Computed values

Calculations on triclinic TlReTcO₈ (space group #2) with r²SCAN+rVV10 yield a magnetic moment of 0.00 Bohr magnetons per atom.